DFT results

InMgPSe [R3m, #160] / hybrid DFT (HSE06) / calculated minimum vertical gap between the valence and conduction bands: 1.96 eV / calculated E_g^SOC: 1.91 eV
stannite Cu2CdSiTe4 [I-42m] / hybrid DFT (HSE06) / calculated minimum vertical gap between the valence and conduction bands: 1.28 eV / calculated E_g^SOC: 1.06 eV
KSbTe2 [R-3m] / hybrid DFT (HSE06) / calculated minimum vertical gap between the valence and conduction bands: 1.66 eV / calculated E_g^SOC: 1.03 eV
calcium cadmium oxide Ca2CdO3 [Cmcm, #63] / hybrid DFT (HSE06) / calculated minimum vertical gap between the valence and conduction bands: 3.60 eV / calculated E_g^SOC: 3.07 eV / mass density: 4.16 g/cm^3 / energy above the lowest-energy combination of other phases: 58 meV/atom